| Formula | Space group | System | lab value | Method | Result |
|---|---|---|---|---|---|
| Mg31SnTe24S8 | Cm | - | - | HSEsol | calculated band gap 1.90 eV |
| magnesium selenide | P63/mmc | - | MgSe (zinc blende, F-43m): band gap = 4.05 eV (300 K) | HSE06 | calculated band gap 2.88 eV |
| BeSiAs2 | Pca21 | - | - | r2SCAN+rVV10 | magnetic moment 0.00 μB/atom |
| SnBaAs2 | I-42d | (111)-oriented surface | - | r2SCAN+rVV10 | surface energy 0.65 J/m2 |
| In2Ti3Hf3B | P-62m | - | - | PBEsol | bulk modulus 119 GPa |
| ZnMgTeSe | R3m | - | - | HSE06 | formation energy -1.01 eV/atom |
| Sr2InTaO6 | P21/c | interstitial H | - | r2SCAN | binding energy of one added H atom -2.87 eV; volume that one added H atom takes up 5.9 Å³; change of the cell's net moment with one H atom added 1 μB |
| Mn5NiPd20I2 | P4mm | - | - | r2SCAN | formation energy -0.27 eV/atom |